crystal  system  theory  calculated smallest direct gap [eV]
matlockite-type BaFI(100)  slab thickness = 9.2 Å  HSE06@PBE  4.578